Relaxed structures from a DFT study of TiCl4 adsorbed on Al-terminated Al3Ti(110) precovered with 17.9 Ti per nm²

They can include metastable forms and reference structures, such as a clean host or a free molecule. Learned potentials proposed many of the starting structures, and made any amorphous part.

A slab (Al66Cl4Ti44, net moment 0.5 μB), relaxed in rev-vdW-DF2 with the first 48 atoms held:
114
Lattice="10.842 0 0 -2.7105 12.9145 0 0 0 27.5" pbc="T T F"
Al 1.355 2.152 6
Al 4.066 2.152 6
Al 6.776 2.152 6
Al 9.487 2.152 6
Al -1.355 6.457 6
Al 1.355 6.457 6
Al 4.066 6.457 6
Al 6.776 6.457 6
Al -1.355 10.762 6
Al 1.355 10.762 6
Al 4.066 10.762 6
Al 6.776 10.762 6
Al 0 0 7.355
Ti 2.711 0 7.355
Al 5.421 0 7.355
Ti 8.132 0 7.355
Ti 0 4.305 7.355
Al 2.71 4.305 7.355
Ti 5.421 4.305 7.355
Al 8.132 4.305 7.355
Al 0 8.61 7.355
Ti 2.711 8.61 7.355
Al 5.421 8.61 7.355
Ti 8.131 8.61 7.355
Al 1.355 2.152 8.71
Al 4.066 2.152 8.71
Al 6.776 2.152 8.71
Al 9.487 2.152 8.71
Al -1.355 6.457 8.71
Al 1.355 6.457 8.71
Al 4.066 6.457 8.71
Al 6.776 6.457 8.71
Al -1.355 10.762 8.71
Al 1.355 10.762 8.71
Al 4.066 10.762 8.71
Al 6.776 10.762 8.71
Ti 0 0 10.066
Al 2.711 0 10.066
Ti 5.421 0 10.066
Al 8.132 0 10.066
Al 0 4.305 10.066
Ti 2.71 4.305 10.066
Al 5.421 4.305 10.066
Ti 8.132 4.305 10.066
Ti 0 8.61 10.066
Al 2.711 8.61 10.066
Ti 5.421 8.61 10.066
Al 8.131 8.61 10.066
Al 1.356 2.147 11.438
Al 4.066 2.142 11.416
Al 6.784 2.155 11.39
Al 9.496 2.155 11.414
Al -1.354 6.465 11.446
Al 1.348 6.458 11.416
Al 4.055 6.46 11.399
Al 6.775 6.465 11.42
Al -1.351 10.763 11.415
Al 1.366 10.76 11.446
Al 6.768 10.758 11.426
Al 4.065 10.751 11.498
Ti 8.146 0.017 12.729
Al 2.7 4.28 12.725
Ti 5.422 4.297 12.68
Ti 2.721 0.016 12.783
Ti -0.012 4.303 12.756
Al 8.138 4.329 12.761
Al -0.005 8.617 12.77
Ti 2.699 8.591 12.796
Al 5.402 8.603 12.804
Ti 8.122 8.609 12.759
Al -2.705 12.904 12.765
Al 2.736 12.902 12.783
Al 6.771 2.202 14.089
Al 1.298 6.429 14.15
Al 4.089 6.385 14.107
Al -1.335 10.785 14.141
Al 6.685 10.753 14.138
Al 9.538 2.144 14.176
Al 4.014 2.195 14.162
Al 6.825 6.419 14.169
Al 1.401 10.803 14.183
Al 1.359 2.128 14.255
Al 9.461 6.522 14.313
Al 4.025 10.712 15.032
Ti 5.463 4.263 15.424
Ti 2.675 4.369 15.446
Ti 5.343 0.232 15.512
Ti 8.124 0.218 15.457
Ti 8.229 4.225 15.518
Ti 0.027 8.694 15.507
Ti 8.134 12.772 15.501
Ti -0.053 4.298 15.587
Ti 2.726 8.225 15.643
Ti 5.483 8.357 15.566
Ti 8.123 8.844 15.571
Ti 0.025 12.85 15.681
Ti 4.015 2.434 16.932
Ti 6.887 2.383 16.927
Ti 4.144 6.198 16.9
Ti -1.313 10.721 16.903
Ti 1.707 10.713 16.909
Ti 6.452 10.86 16.878
Ti 1.344 2.541 17.029
Ti 6.914 6.095 16.954
Ti 1.231 6.199 17.001
Ti 9.594 1.747 17.155
Ti -1.384 6.853 17.166
Ti 4.044 12.109 17.433
Ti 4.106 9.473 17.504
Ti 9.495 4.301 18.081
Cl 7.914 2.443 19.099
Cl 7.864 6.035 19.14
Cl 0.272 2.564 19.171
Cl 0.183 6.139 19.153

A slab (Al66Cl4Ti44), relaxed in rev-vdW-DF2 with the first 48 atoms held:
114
Lattice="10.842 0 0 -2.7105 12.9145 0 0 0 27.5" pbc="T T F"
Al 1.355 2.152 6
Al 4.066 2.152 6
Al 6.776 2.152 6
Al 9.487 2.152 6
Al -1.355 6.457 6
Al 1.355 6.457 6
Al 4.066 6.457 6
Al 6.776 6.457 6
Al -1.355 10.762 6
Al 1.355 10.762 6
Al 4.066 10.762 6
Al 6.776 10.762 6
Al 0 0 7.355
Ti 2.711 0 7.355
Al 5.421 0 7.355
Ti 8.132 0 7.355
Ti 0 4.305 7.355
Al 2.71 4.305 7.355
Ti 5.421 4.305 7.355
Al 8.132 4.305 7.355
Al 0 8.61 7.355
Ti 2.711 8.61 7.355
Al 5.421 8.61 7.355
Ti 8.131 8.61 7.355
Al 1.355 2.152 8.71
Al 4.066 2.152 8.71
Al 6.776 2.152 8.71
Al 9.487 2.152 8.71
Al -1.355 6.457 8.71
Al 1.355 6.457 8.71
Al 4.066 6.457 8.71
Al 6.776 6.457 8.71
Al -1.355 10.762 8.71
Al 1.355 10.762 8.71
Al 4.066 10.762 8.71
Al 6.776 10.762 8.71
Ti 0 0 10.066
Al 2.711 0 10.066
Ti 5.421 0 10.066
Al 8.132 0 10.066
Al 0 4.305 10.066
Ti 2.71 4.305 10.066
Al 5.421 4.305 10.066
Ti 8.132 4.305 10.066
Ti 0 8.61 10.066
Al 2.711 8.61 10.066
Ti 5.421 8.61 10.066
Al 8.131 8.61 10.066
Al 4.068 2.147 11.415
Al 1.356 2.151 11.409
Al 6.784 2.152 11.396
Al 9.489 2.153 11.398
Al 1.351 6.456 11.416
Al 4.06 6.457 11.394
Al 6.778 6.466 11.419
Al -1.355 10.763 11.429
Al -1.354 6.46 11.454
Al 1.365 10.761 11.454
Al 4.067 10.764 11.48
Al 6.77 10.764 11.452
Ti -0.005 4.301 12.747
Al 2.702 4.28 12.743
Ti 5.423 4.306 12.704
Al 8.136 4.322 12.748
Ti 2.708 8.602 12.746
Al 0.001 0.002 12.759
Ti 2.719 0.015 12.757
Ti 8.141 0.008 12.763
Al 0.002 8.623 12.788
Al 5.41 8.621 12.778
Ti 8.136 8.6 12.772
Al 2.729 12.901 12.798
Al 6.749 2.217 14.104
Al 9.505 2.163 14.112
Al 1.3 6.396 14.149
Al 4.063 6.374 14.092
Al 1.369 2.143 14.153
Al 4.041 2.207 14.16
Al 6.827 6.408 14.161
Al -1.353 10.811 14.186
Al 1.402 10.8 14.222
Al 6.725 10.767 14.22
Al -1.346 6.416 14.354
Al 4.059 10.746 15.086
Ti -0.003 0.097 15.498
Ti 5.387 0.234 15.533
Ti 8.093 0.289 15.542
Ti 8.165 4.176 15.483
Ti 2.658 4.322 15.495
Ti 5.411 4.319 15.5
Ti 2.685 8.321 15.489
Ti 5.435 8.354 15.501
Ti -0.034 8.683 15.547
Ti 2.735 0.089 15.584
Ti 0.002 4.135 15.576
Ti 8.135 8.689 15.573
Ti 1.375 2.11 16.919
Ti 9.495 2.128 16.941
Ti 4.04 2.307 16.929
Ti 6.741 2.341 16.91
Ti 4.035 6.269 16.889
Ti 1.186 6.639 16.969
Ti 6.895 6.559 16.977
Ti 1.589 10.565 16.999
Ti 6.46 10.613 17.001
Ti -1.388 10.919 17.029
Ti 9.451 5.99 17.202
Ti 4.043 9.36 17.497
Ti 4.019 12.051 17.509
Ti -1.377 8.607 18.095
Cl 0.222 10.433 18.991
Cl 7.841 10.429 18.985
Cl 0.235 6.865 19.15
Cl 7.852 6.86 19.15

A slab (Al66Cl4Ti44), relaxed in rev-vdW-DF2 with the first 48 atoms held:
114
Lattice="10.842 0 0 -2.7105 12.9145 0 0 0 27.5" pbc="T T F"
Al 1.355 2.152 6
Al 4.066 2.152 6
Al 6.776 2.152 6
Al 9.487 2.152 6
Al -1.355 6.457 6
Al 1.355 6.457 6
Al 4.066 6.457 6
Al 6.776 6.457 6
Al -1.355 10.762 6
Al 1.355 10.762 6
Al 4.066 10.762 6
Al 6.776 10.762 6
Al 0 0 7.355
Ti 2.711 0 7.355
Al 5.421 0 7.355
Ti 8.132 0 7.355
Ti 0 4.305 7.355
Al 2.71 4.305 7.355
Ti 5.421 4.305 7.355
Al 8.132 4.305 7.355
Al 0 8.61 7.355
Ti 2.711 8.61 7.355
Al 5.421 8.61 7.355
Ti 8.131 8.61 7.355
Al 1.355 2.152 8.71
Al 4.066 2.152 8.71
Al 6.776 2.152 8.71
Al 9.487 2.152 8.71
Al -1.355 6.457 8.71
Al 1.355 6.457 8.71
Al 4.066 6.457 8.71
Al 6.776 6.457 8.71
Al -1.355 10.762 8.71
Al 1.355 10.762 8.71
Al 4.066 10.762 8.71
Al 6.776 10.762 8.71
Ti 0 0 10.066
Al 2.711 0 10.066
Ti 5.421 0 10.066
Al 8.132 0 10.066
Al 0 4.305 10.066
Ti 2.71 4.305 10.066
Al 5.421 4.305 10.066
Ti 8.132 4.305 10.066
Ti 0 8.61 10.066
Al 2.711 8.61 10.066
Ti 5.421 8.61 10.066
Al 8.131 8.61 10.066
Al 4.064 2.145 11.419
Al 6.784 2.157 11.388
Al 9.496 2.155 11.396
Al -1.352 6.464 11.415
Al 1.352 6.464 11.429
Al 4.053 6.46 11.418
Al 6.773 6.461 11.434
Al -1.352 10.764 11.403
Al 1.367 10.766 11.438
Al 6.76 10.754 11.426
Al 1.355 2.147 11.455
Al 4.059 10.744 11.511
Ti 8.137 0.013 12.713
Ti 0.002 4.31 12.746
Al 2.706 4.28 12.744
Ti 5.429 4.301 12.698
Al -0.007 8.642 12.734
Ti 8.115 8.606 12.741
Ti 2.711 0.023 12.786
Al 5.442 0.001 12.784
Al 8.143 4.323 12.756
Al 5.396 8.587 12.814
Al 8.132 12.894 12.759
Ti 2.686 8.581 12.863
Al 6.781 2.194 14.095
Al 9.563 2.151 14.1
Al 4.098 6.379 14.139
Al 6.669 10.732 14.136
Al -1.339 10.774 14.114
Al 4.022 2.191 14.156
Al 1.31 6.419 14.2
Al 6.836 6.4 14.243
Al 9.473 6.498 14.153
Al 1.403 10.844 14.153
Al 1.36 2.128 14.348
Al 4.008 10.681 15.045
Ti 8.152 0.216 15.429
Ti 0.071 8.734 15.426
Ti 5.366 0.248 15.521
Ti 5.509 4.219 15.462
Ti 8.278 4.165 15.518
Ti 2.713 4.353 15.48
Ti 8.141 8.801 15.539
Ti 8.16 12.717 15.484
Ti -0.023 4.372 15.598
Ti 5.472 8.37 15.58
Ti 0.033 12.808 15.681
Ti 2.71 8.111 15.821
Ti 9.633 1.831 16.917
Ti 4.009 2.412 16.93
Ti 4.226 6.158 16.943
Ti -1.185 6.833 16.885
Ti -1.295 10.662 16.872
Ti 1.719 10.704 16.886
Ti 6.452 10.829 16.857
Ti 6.957 2.385 17.002
Ti 1.32 2.645 17.143
Ti 7.043 6.012 17.093
Ti 1.359 5.845 17.336
Ti 4.046 12.096 17.426
Ti 4.12 9.478 17.537
Ti 9.456 4.42 18.113
Cl 8.49 2.223 19.052
Cl -0.33 6.631 19.102
Cl 1.02 3.794 19.202
Cl 7.34 5.335 19.315

A slab (Al66Cl4Ti44), relaxed in rev-vdW-DF2 with the first 48 atoms held:
114
Lattice="10.842 0 0 -2.7105 12.9145 0 0 0 27.5" pbc="T T F"
Al 1.355 2.152 6
Al 4.066 2.152 6
Al 6.776 2.152 6
Al 9.487 2.152 6
Al -1.355 6.457 6
Al 1.355 6.457 6
Al 4.066 6.457 6
Al 6.776 6.457 6
Al -1.355 10.762 6
Al 1.355 10.762 6
Al 4.066 10.762 6
Al 6.776 10.762 6
Al 0 0 7.355
Ti 2.711 0 7.355
Al 5.421 0 7.355
Ti 8.132 0 7.355
Ti 0 4.305 7.355
Al 2.71 4.305 7.355
Ti 5.421 4.305 7.355
Al 8.132 4.305 7.355
Al 0 8.61 7.355
Ti 2.711 8.61 7.355
Al 5.421 8.61 7.355
Ti 8.131 8.61 7.355
Al 1.355 2.152 8.71
Al 4.066 2.152 8.71
Al 6.776 2.152 8.71
Al 9.487 2.152 8.71
Al -1.355 6.457 8.71
Al 1.355 6.457 8.71
Al 4.066 6.457 8.71
Al 6.776 6.457 8.71
Al -1.355 10.762 8.71
Al 1.355 10.762 8.71
Al 4.066 10.762 8.71
Al 6.776 10.762 8.71
Ti 0 0 10.066
Al 2.711 0 10.066
Ti 5.421 0 10.066
Al 8.132 0 10.066
Al 0 4.305 10.066
Ti 2.71 4.305 10.066
Al 5.421 4.305 10.066
Ti 8.132 4.305 10.066
Ti 0 8.61 10.066
Al 2.711 8.61 10.066
Ti 5.421 8.61 10.066
Al 8.131 8.61 10.066
Al 1.356 2.142 11.388
Al 4.07 2.147 11.398
Al 6.782 2.155 11.389
Al 9.489 2.151 11.394
Al -1.355 6.469 11.441
Al 1.352 6.457 11.417
Al 4.057 6.462 11.414
Al 6.774 6.466 11.421
Al -1.353 10.757 11.443
Al 6.764 10.758 11.445
Al 1.366 10.753 11.481
Al 4.069 10.752 11.491
Ti 2.727 0.011 12.732
Ti 8.141 0.018 12.741
Ti -0.002 4.296 12.714
Al 2.705 4.298 12.732
Ti 5.412 4.315 12.705
Al 8.134 4.345 12.741
Al -0.003 8.612 12.809
Ti 2.694 8.592 12.783
Al 5.395 8.602 12.801
Ti 8.125 8.6 12.785
Al -2.703 12.891 12.762
Al 2.734 12.889 12.806
Al 1.354 2.157 14.096
Al 4.075 2.23 14.107
Al 9.524 2.179 14.098
Al 6.774 2.253 14.079
Al 1.32 6.388 14.162
Al 4.041 6.4 14.184
Al 6.814 6.434 14.183
Al 6.713 10.74 14.176
Al -1.361 10.774 14.24
Al 9.468 6.457 14.287
Al 1.364 10.804 14.339
Al 4.087 10.798 15.179
Ti 0.039 0.005 15.514
Ti 2.757 0.259 15.48
Ti 5.439 0.303 15.542
Ti 8.142 0.351 15.509
Ti -0.013 4.201 15.489
Ti 2.699 4.195 15.459
Ti 8.17 4.219 15.479
Ti 5.412 4.33 15.496
Ti 5.449 8.36 15.541
Ti 2.662 8.394 15.612
Ti -0.026 8.56 15.589
Ti 8.132 8.69 15.612
Ti 1.322 2.096 16.875
Ti 9.541 2.127 16.946
Ti 6.775 2.424 16.913
Ti 6.824 6.107 16.945
Ti -0.839 10.97 16.949
Ti 6.471 11.05 16.876
Ti 4.09 2.226 16.953
Ti 1.251 5.878 16.991
Ti 9.489 6.316 17.083
Ti 3.885 6.482 17.08
Ti 1.912 10.936 17.086
Ti 4.184 9.451 17.597
Ti 4.203 12.276 17.571
Cl -1.524 8.719 17.746
Ti 1.498 8.29 18.005
Cl 0.546 10.726 19.077
Cl 0.167 6.307 19.173
Cl 3.624 7.693 19.285

A slab (Al66Cl4Ti44), relaxed in rev-vdW-DF2 with the first 48 atoms held:
114
Lattice="10.842 0 0 -2.7105 12.9145 0 0 0 27.5" pbc="T T F"
Al 1.355 2.152 6
Al 4.066 2.152 6
Al 6.776 2.152 6
Al 9.487 2.152 6
Al -1.355 6.457 6
Al 1.355 6.457 6
Al 4.066 6.457 6
Al 6.776 6.457 6
Al -1.355 10.762 6
Al 1.355 10.762 6
Al 4.066 10.762 6
Al 6.776 10.762 6
Al 0 0 7.355
Ti 2.711 0 7.355
Al 5.421 0 7.355
Ti 8.132 0 7.355
Ti 0 4.305 7.355
Al 2.71 4.305 7.355
Ti 5.421 4.305 7.355
Al 8.132 4.305 7.355
Al 0 8.61 7.355
Ti 2.711 8.61 7.355
Al 5.421 8.61 7.355
Ti 8.131 8.61 7.355
Al 1.355 2.152 8.71
Al 4.066 2.152 8.71
Al 6.776 2.152 8.71
Al 9.487 2.152 8.71
Al -1.355 6.457 8.71
Al 1.355 6.457 8.71
Al 4.066 6.457 8.71
Al 6.776 6.457 8.71
Al -1.355 10.762 8.71
Al 1.355 10.762 8.71
Al 4.066 10.762 8.71
Al 6.776 10.762 8.71
Ti 0 0 10.066
Al 2.711 0 10.066
Ti 5.421 0 10.066
Al 8.132 0 10.066
Al 0 4.305 10.066
Ti 2.71 4.305 10.066
Al 5.421 4.305 10.066
Ti 8.132 4.305 10.066
Ti 0 8.61 10.066
Al 2.711 8.61 10.066
Ti 5.421 8.61 10.066
Al 8.131 8.61 10.066
Al 4.062 2.143 11.423
Al 6.78 2.156 11.388
Al 9.495 2.158 11.399
Al -1.355 6.461 11.406
Al 1.352 6.458 11.407
Al 4.059 6.457 11.408
Al 6.776 6.463 11.447
Al -1.352 10.765 11.406
Al 1.365 10.763 11.449
Al 6.766 10.757 11.418
Al 1.357 2.148 11.46
Al 4.065 10.746 11.501
Ti 8.133 0.019 12.71
Ti 0.002 4.3 12.737
Al 2.705 4.284 12.746
Ti 5.431 4.303 12.697
Al -0.004 8.622 12.74
Ti 2.708 0.017 12.805
Al 8.14 4.331 12.761
Ti 2.699 8.593 12.794
Al 5.404 8.585 12.83
Ti 8.12 8.613 12.75
Al 2.725 12.894 12.796
Al 8.13 12.911 12.76
Al 6.744 2.203 14.089
Al 9.54 2.16 14.114
Al 1.313 6.433 14.134
Al 4.109 6.38 14.125
Al 9.479 6.482 14.128
Al -1.334 10.784 14.119
Al 6.646 10.778 14.114
Al 3.984 2.197 14.16
Al 1.389 10.788 14.197
Al 6.853 6.399 14.302
Al 1.335 2.143 14.388
Al 4.008 10.715 15.043
Ti 8.111 0.237 15.418
Ti 5.308 0.251 15.535
Ti 5.418 4.215 15.462
Ti 8.204 4.18 15.537
Ti 2.634 4.417 15.483
Ti -0.021 8.614 15.451
Ti 8.08 8.935 15.539
Ti 8.14 12.725 15.482
Ti -0.116 4.393 15.588
Ti 2.726 8.219 15.627
Ti 5.489 8.364 15.62
Ti 0.014 12.799 15.725
Ti 9.581 1.809 16.946
Ti 3.928 2.463 16.937
Ti 4.131 6.189 16.929
Ti 9.303 6.827 16.883
Ti -1.297 10.67 16.885
Ti 1.695 10.666 16.921
Ti 6.428 10.899 16.859
Ti 6.873 2.35 16.966
Ti 1.135 6.316 17.009
Ti 6.851 5.925 17.142
Ti 1.243 2.718 17.181
Ti 4.013 12.107 17.43
Ti 4.092 9.477 17.509
Ti 9.416 4.332 18.146
Cl 8.292 2.15 19.023
Cl -0.364 6.518 19.008
Cl 0.652 3.331 19.377
Cl 7.322 5.316 19.361

A slab (Al66Ti43), relaxed in rev-vdW-DF2 with the first 48 atoms held:
109
Lattice="10.842 0 0 -2.7105 12.9145 0 0 0 27.5" pbc="T T F"
Al 1.355 2.152 6
Al 4.066 2.152 6
Al 6.776 2.152 6
Al 9.487 2.152 6
Al -1.355 6.457 6
Al 1.355 6.457 6
Al 4.066 6.457 6
Al 6.776 6.457 6
Al -1.355 10.762 6
Al 1.355 10.762 6
Al 4.066 10.762 6
Al 6.776 10.762 6
Al 0 0 7.355
Ti 2.711 0 7.355
Al 5.421 0 7.355
Ti 8.132 0 7.355
Ti 0 4.305 7.355
Al 2.71 4.305 7.355
Ti 5.421 4.305 7.355
Al 8.132 4.305 7.355
Al 0 8.61 7.355
Ti 2.711 8.61 7.355
Al 5.421 8.61 7.355
Ti 8.131 8.61 7.355
Al 1.355 2.152 8.71
Al 4.066 2.152 8.71
Al 6.776 2.152 8.71
Al 9.487 2.152 8.71
Al -1.355 6.457 8.71
Al 1.355 6.457 8.71
Al 4.066 6.457 8.71
Al 6.776 6.457 8.71
Al -1.355 10.762 8.71
Al 1.355 10.762 8.71
Al 4.066 10.762 8.71
Al 6.776 10.762 8.71
Ti 0 0 10.066
Al 2.711 0 10.066
Ti 5.421 0 10.066
Al 8.132 0 10.066
Al 0 4.305 10.066
Ti 2.71 4.305 10.066
Al 5.421 4.305 10.066
Ti 8.132 4.305 10.066
Ti 0 8.61 10.066
Al 2.711 8.61 10.066
Ti 5.421 8.61 10.066
Al 8.131 8.61 10.066
Al 4.064 2.144 11.422
Al 6.786 2.152 11.394
Al 9.497 2.152 11.415
Al -1.356 6.46 11.443
Al 1.347 6.454 11.41
Al 4.055 6.455 11.39
Al 6.776 6.464 11.414
Al -1.354 10.765 11.425
Al 1.363 10.766 11.443
Al 6.767 10.763 11.44
Al 1.355 2.146 11.452
Al 4.063 10.762 11.493
Ti 8.143 0.011 12.747
Al 2.699 4.277 12.737
Ti 5.42 4.305 12.69
Al -0.007 8.613 12.748
Ti 2.697 8.594 12.744
Ti 2.72 0.01 12.805
Al 5.443 0.003 12.785
Ti -0.004 4.312 12.783
Al 8.14 4.319 12.752
Al 5.396 8.614 12.797
Ti 8.118 8.605 12.754
Al -2.704 12.907 12.773
Al 6.763 2.223 14.095
Al 9.552 2.175 14.143
Al 1.294 6.434 14.143
Al 4.093 6.375 14.081
Al 6.833 6.415 14.146
Al 4.02 2.217 14.171
Al 6.715 10.749 14.169
Al -1.346 10.764 14.17
Al 1.434 10.796 14.174
Al 1.369 2.142 14.298
Al 9.473 6.487 14.273
Al 4.076 10.764 15.073
Ti 5.33 0.229 15.515
Ti 8.123 0.303 15.513
Ti 8.233 4.189 15.491
Ti 5.467 4.33 15.464
Ti 2.647 4.404 15.466
Ti 2.77 8.277 15.51
Ti 5.476 8.331 15.538
Ti 0.034 8.675 15.479
Ti -2.669 12.817 15.51
Ti 8.109 8.702 15.603
Ti -0.022 4.297 15.703
Ti 0.032 12.755 15.753
Ti 9.645 1.959 16.945
Ti 6.769 2.336 16.887
Ti 3.967 2.436 16.93
Ti 4.092 6.238 16.91
Ti 6.947 6.293 16.906
Ti -1.333 10.646 16.936
Ti 1.719 10.592 16.908
Ti 6.433 10.908 16.897
Ti 1.26 6.718 16.981
Ti -1.28 6.841 17.026
Ti 1.464 2.522 17.057
Ti 4.129 9.431 17.497
Ti 4.01 12.094 17.491
